Calculated properties

## otherwise H-covered Si(001)-2×1, band of the umbrella of SiH3 bonded to Ge (one mode per cell) at the reacting site after the step SiH4(g) → SiH3* + H* (at the two atoms of one dimer (bare Si and bare Ge)), 2.4 nm² cell
r2SCAN+rVV10 results
remark: the product may have lower forms
harmonic normal-mode frequency: 855 1/cm
harmonic frequency with H replaced by D: 634 1/cm

## α-cristobalite SiO2(101) slab bearing 4.9 single silanols (≡Si-OH) per square nanometer of surface, band of the antisymmetric Si-O stretch of O bonded to two Si (one mode per cell) at the reacting site after the step O-H* + Si(nPr)(OMe)3 → O-Si(nPr)(OMe)2* + MeOH, computational cell 1.6 nm² in area
PBEsol results
remark: such values missed their lab check in r2SCAN+rVV10; the product may have lower forms
harmonic normal-mode frequency: 1120 1/cm